Computed values

Compound; System; Theory; Remark; Net Ru growth per cycle (400 °C) [atoms/nm²]
thermal ALD of Ru on Ru(0001) from RuO4, then NH3; doses: 10 Pa for 2 s then 100 Pa for 10 s, with 5 s purges; a mean-field microkinetic model on optB88-vdW//rev-vdW-DF2 (worse than guessing on published processes); "this model missed its lab check; self-limited growth"; 0.54